{"formula": "AlMoTi2", "case": "(110) slab, ~14 Å thick, outermost Ti replaced by W", "xc": "HSE06", "theoretical electronic band gap [eV]": 0.00}